| formula | space group | case | functional | remark | substitutional energy [eV] |
|---|---|---|---|---|---|
| Hg₃MgSe₄ | I4̄2m | In substituting for Hg (site 1 of 2), 1 in 12 | LAK | doubtful: it includes the strain energy of another functional's geometry | -1.14 |
| Mg2Cu3Ge | P63/mmc | Cd substituting for Mg, 1 in 12 | AM05 | doubtful: it includes the strain energy of another functional's geometry | 0.48 |
| stannite-type SnHgCu₂Se₄ | - | Pt substituting for Cu, 1 in 8 | HSE | - | 1.72 |
| NpH₃ | P3̄m1 | Y substituting for Np, 1 in 12 | PET-OMat-S (machine-learned potential) | - | -1.59 |
| CoWZrSi₂ | I4̄m2 | Nb substituting for W, 1 in 5 | GGA-PBEsol | - | -0.54 |
| Nb₂TiSi₂ | P4/mbm | Al substituting for Si, 1 in 12 | HSE | - | 1.00 |
| Ca5Ir3O12 | P-62m | Se substituting for O (4-fold site), 1 in 24 | SevenNet-l3i5 (machine-learned potential) | - | 2.98 |
| Ga₅PSb₄ | I4̄ | Si substituting for Ga (next to 4 Sb), 1 in 20 | PET-OMat-S (machine-learned potential) | - | 0.86 |
| Mn₄MoTi | F4̄3m | Ag substituting for Ti, 1 in 4 | GGA-PBEsol | - | 1.79 |
| Cr₂MgO₄ | I4₁/amd | Cd substituting for Cr, 1 in 8 | GGA-PBEsol | - | 3.13 |
| 6H-BaFeO3 | P63/mmc | As substituting for Fe (site 2 of 2), 1 in 6 | optB88-vdW | doubtful: it includes the strain energy of another functional's geometry | 1.14 |
| stannite Cu2HgGeTe4 | I-42m | Zn substituting for Hg, 1 in 4 | HSE | doubtful: it includes the strain energy of another functional's geometry | -0.52 |
| LaMg₈Sb₆ | R3̄ | Pb substituting for Sb, 1 in 12 | r2SCAN+SOC | doubtful: it includes the strain energy of another functional's geometry | 0.65 |
| Ba2CaTaO6 | C2/m | K substituting for Ca, 1 in 4 | r²SCAN | - | 6.48 |
| InTlCu₂S₄ | I4̄ | Sn substituting for Tl, 1 in 4 | r²SCAN | - | 0.13 |
| Y8P3Te4Se | R-3m | Lu substituting for Y (next to 3 P and 3 Te), 1 in 16 | LDA | doubtful: it includes the strain energy of another functional's geometry | 0.35 |